Task: estimate the r2SCAN result for an In atom (bonded to 5 O; 3.81 Å from the defect) at an O vacancy (charge +2; the missing O was bonded to 3 In and 1 Ga; nearest metals In at 2.4 Å, In at 2.6 Å, Ga at 2.7 Å, In at 3.0 Å and Zn at 3.6 Å) in amorphous InGaZnO4 of low density (4.75 g/cm³) (remark: such values missed their lab check, which had only other elements; a learned potential made the glass; the structure isn't a minimum in HSE06; includes a lasting rearrangement of the glass).
Answer: quadrupole coupling C_Q of ¹¹⁵In 371 MHz and field-gradient asymmetry η 0.40